p(2×2) asymmetric-dimer model of clean Si(100), one impact of a neutral 50 eV Ar atom, incident at 75° from the normal, on a line that passes 0.90 Å from Si at the top and 1.96 Å from Si 0.7 Å below the top, slab at 0 K, at the moment of the greatest force on the projectile
functional: RPBE on r²SCAN geometries
remark: not checked against measurements; one trajectory, not a mean
potential energy V (zero for the slab at rest with the projectile far away): 9.97 eV

clean W(100) surface, one impact of a neutral 15 eV He atom, incident along the normal, on a line that passes 1.29 Å from W at the top and 1.64 Å from W at the top, slab at 0 K, at the moment of the greatest force on the projectile
functional: r2SCAN
remark: not checked against measurements; one trajectory, not a mean
potential energy V (zero for the slab at rest with the projectile far away): 11.53 eV